Simulation summary

crystal; space group; functional; result
Mg3AsP; P3m1; r²SCAN; calculated energy gap 1.5 eV
hexagonal Ir₂HfSi (iridium hafnium silicide); P6₃/mmc; r²SCAN; cell volume per atom 16 Å3/atom
MnOsIrGa; F-43m; r²SCAN; cell volume per atom 14 Å3/atom
alpha-strontium cyanamide; -; HSE06; calculated minimum direct band gap 5.56 eV